First-principles data

formula & system & theory & remark & result \\
\hline
H-terminated Ge(001)-(2×1) except at the reaction site & reaction PH2* + H* → PH* + H2(g) (elimination from an adsorbed fragment; the group's H leaves with the other site's H) at neighbouring atoms of two dimers in one row (Ge-PH2 and Ge-H), 2.56 nm² surface cell & r2SCAN+rVV10 & not checked against measurements; a spin crossing wasn't calculated; its electronic state is in doubt; the path's product lies well above the lowest & backward barrier from the adsorbed products 0.05 eV \\
Si dangling bond with mixed Ge/O/Si backbonding near the interface of a HfO2/SiO2 stack on Si0.5Ge0.5(001) pseudomorphic to Si & 0.4 Å into the Si0.5Ge0.5 from interface 4, the lower (001) face of Si0.5Ge0.5 against SiO2, total charge 0, reaction: Si-H + H′2 → Si-H′ + HH′ & RPBE & one path at one site in one model; the products have a lower arrangement; the same calculation in HSE06 missed its lab check & reverse energy barrier 1.60 eV; energy of reaction (final minus initial state) 0.70 eV \\
clean anatase TiO2 (001) slab & etch step Cl2(g) → Cl (on 1 O and 1 Ti) + Cl (on 1 Ti), with the surface's Ti-O parted (Cl2 breaking its Cl-Cl bond), 1.28 nm² surface cell & r2SCAN+rVV10 & not checked against measurements; a higher saddle may lie on the way; a lower path may exist; the saddle covers only a later part of the step; the saddle covers only part of the step; the surface is metastable, as it has a lower form & reverse activation barrier, Ea,rev 0.33 eV \\
O vacancy near the SiO2/Si0.75Ge0.25(001) interface, with Si0.75Ge0.25 strained to Si & 5.7 Å into the amorphous SiO2 from interface 1, total charge 0, reaction: Si-Si + HCl → Si-Cl + H-Si & r2SCAN+rVV10 & one path at one site in one model; an end point may not be fully relaxed; may include a change elsewhere in the stack; more than one step, with one saddle converged; not checked against measurements & reverse energy barrier 2.64 eV \\
Ge dangling bond back-bonded to three Ge atoms near the SiO2/Ge(001) interface & 1.1 Å into the Ge from interface 2, total charge +1, reaction: Ge-H → bare Ge + H in a nearby bond & HISS & one path at one site in one model; the products have a lower arrangement; a carrier stays in the bands, so the reacting atoms have another charge; not checked against measurements & reverse energy barrier 0.68 eV; energy of reaction (final minus initial state) 1.59 eV \\
low-cristobalite SiO2(101) carrying 4.9 single silanol (≡Si–OH) sites per nm² & etch step (*O)SiF3 + HCl(g) + H2O(g) → *OH + H2O(g) + SiClF3(g) (HCl breaking the last Si-O back bond, with H2O as the proton's relay; once the site has reacted with 2 HF), 1.63 nm² surface cell & r2SCAN+rVV10 & this method missed its lab check on barriers; a higher saddle may lie on the way; the saddle covers only a later part of the step; the saddle covers only part of the step; the saddle may be that of another motion & backward barrier from the surface-bound products 0.31 eV \\
(110)-oriented silicon in which every top surface atom carries one F atom & etch step (*Si)(*SiF)2SiF + F2(g) → (*Si)(*SiF)SiF2 + *SiF2 (F2 breaking the Si-Si chain bond), 1.25 nm² surface cell & HSE06-D3(BJ)//r2SCAN+rVV10 & r2SCAN+rVV10 missed its lab check on barriers; a lower path may exist; for an etchant aimed at that atom, though a free one may go elsewhere; the molecule's second half may instead land elsewhere or escape & reverse activation barrier 6.96 eV \\
a Ge dangling bond (backed by two Si and one Ge) near the interface of SiO2 on relaxed Si0.25Ge0.75(001) & 0.9 Å into the Si0.25Ge0.75 from interface 1, total charge 0, reaction: Ge• + H2O → Ge-OH + H & r2SCAN & one path at one site in one model; the released atom ends up bonded, not free; the products have a lower arrangement; not checked against measurements & reverse energy barrier 0.47 eV; energy of reaction (final minus initial state) 0.52 eV \\
Ga dangling bond back-bonded to three N atoms near the HfO2/GaN(0001) interface & 0.7 Å into the GaN from interface 1, the Ga face, (0001), of GaN against HfO2, total charge 0, reaction: Ga-H → bare Ga + H on a nearby anion & HSE06 & one path at one site in one model; the products have a lower arrangement; not checked against measurements & reverse energy barrier 0.16 eV; energy of reaction (final minus initial state) 2.04 eV \\
O vacancy (V_O) near the interface in Al-doped HfO2 on SiO2 on Si(001) & 0.8 Å into the amorphous SiO2 from interface 2, the first interface of SiO2 with HfO2, total charge 0, reaction: Si-Si + a free H atom → Si• + H-Si, or a bridge of H & RPBE & one path at one site in one model; may include a change elsewhere in the stack; not checked against measurements & reverse energy barrier 0.80 eV \\
a Ga dangling bond (backed by three N) near the interface of SiO2 on the polar faces of Al0.25Ga0.75N & 0.6 Å into the Al0.25Ga0.75N from interface 1, the metal face, (0001), of Al0.25Ga0.75N against SiO2, total charge 0, reaction: among the atoms of Ga-H + H′2, a step that breaks Ga-H and H-H and forms Ga-O and H-H & r2SCAN & one path at one site in one model; a more direct path may be much lower; the H2 is bound to the site; the products have a lower arrangement; not checked against measurements & reverse energy barrier 0.07 eV \\
Si(110)/SiO2 interface & Si dangling bond (backed by three Si, a centre of the Pb family) near the interface, 0.9 Å into the Si from interface 1, total charge 0, reaction: Si• + H2S → Si-SH + H & RPBE & one path at one site in one model; the bonds that change differ from those named; the released atom ends up bonded, not free; the products have a lower arrangement; not checked against measurements & reverse energy barrier 0.42 eV \\
bare monoclinic HfO2(-111) & ligand transfer O* + BBr3 → O-BBr2* + Br*, which hands Br to a top Hf atom (originally bonded to 6 O), 1.31 nm² cell & RPBE//r2SCAN+rVV10 & not checked against measurements; a higher saddle may lie on the way; the saddle covers only part of the step & reverse activation barrier, Ea,rev 0.21 eV \\
clean AlAs(001)-c(4×4)β surface & reaction SiH4(g) → SiH3* + H* (dissociative adsorption) at the two atoms of one dimer (bare As and bare As), centrally placed dimer of its block, 1.28 nm² slab cell & rev-vdW-DF2//r2SCAN+rVV10 & r2SCAN+rVV10 missed its lab check on barriers; other bonds change too & activation energy of the backward reaction 0.64 eV \\
bare AlN(0001) with a (2×2) Al adatom reconstruction & reaction Si2H6(g) → SiH3* + SiH3* (dissociative adsorption; SiH3 goes to the Al adatom and SiH3 to the Al rest atom) at an adatom and the nearest rest atom (bare Al and bare Al), 1.00 nm² supercell & RPBE//r2SCAN+rVV10 & r2SCAN+rVV10 missed its lab check on barriers; one fragment hasn't reached its own site; other bonds change too; the product isn't quite the equation's; the saddle may be that of another motion & activation energy of the backward reaction 1.10 eV \\
a-Si3N4 (4.3 F nm⁻², 4.3 NH nm⁻²) & etch step (*N)2(*NH)SiF + H2O(g) → (*N)2SiF(OH)···*NH2 (H2O adding across the Si-N back bond (to *NH)), at the Si initially bonded to F (1.59 Å) and three N (1.69, 1.80 and 1.84 Å), 1.16 nm² cell & rev-vdW-DF2//r2SCAN+rVV10 & r2SCAN+rVV10 missed its lab check on barriers; its edge-sharing tetrahedra may be unusually reactive; one patch of a glass that a learned potential made; one site of one small amorphous model; other bonds change too; the surface is metastable, as it has a lower form & reverse activation barrier 3.66 eV \\
O vacancy near the SiO2/4H-SiC interface on the polar basal-plane faces & 2.6 Å into the amorphous SiO2 from interface 2, the C face, (000-1), of 4H-SiC against SiO2, total charge 0, reaction: Si-Si + H2O → Si-OH + H-Si & r2SCAN & one path at one site in one model; the top is that of the reactants' approach, before the bond breaks; the bond breaks after this top; not checked against measurements & reverse energy barrier 2.86 eV \\
GaN(0001) with three OH and one H2O per four top-layer Ga atoms, one on each & etch step *Ga + *OH + HBr(g) → *Ga-Br + H2O(g) (HBr turning OH into H2O), 1.05 nm² surface cell & RPBE//r2SCAN+rVV10 & not checked against measurements; a higher saddle may lie on the way; other bonds change too; the polar slab has an unscreened field; the saddle covers only a later part of the step; the saddle covers only part of the step; the saddle may be that of another motion; the surface is metastable, as it has a lower form & backward barrier from the adsorbed product state -0.29 eV \\
amorphous Ta2O5 with a surface OH density of 4.7 nm⁻² & etch step *Ta + *OH + HBr(g) → *Ta-Br + H2O(g) (HBr turning OH into H2O), site Ta initially bonded to O at 1.86, 1.90, 1.93, 1.97, 2.16 and 2.17 Å, 1.27 nm² cell & r2SCAN+rVV10 & not checked against measurements; a barrierless path may exist; a higher saddle may lie on the way; one patch of a glass that a learned potential made; the saddle covers only a later part of the step; the saddle covers only part of the step; the surface is metastable, as it has a lower form & backward barrier from the surface-bound products 0.15 eV \\